{"compound": "MoNiB2", "space_group": "P21/m", "system": "(010) surface, 12.1 Å film", "method": "r²SCAN", "theoretical band gap [eV]": 0.0}
{"compound": "orthorhombic Bi2SiO5", "space_group": "Cmc21, No. 36", "method": "GW (G0W0 from HSE06)", "theoretical band gap [eV]": 4.4}
{"compound": "Y3Pd3Ag2", "space_group": "P63/mcm", "system": "(10-11) surface, 11.0 Å film", "method": "PBEsol", "theoretical band gap [eV]": 0.0}
{"compound": "NbTiCAs", "space_group": "P-3m1, No. 164", "system": "(11-20) surface plane, 6.5 Å film", "method": "HSE06", "theoretical band gap [eV]": 0.0}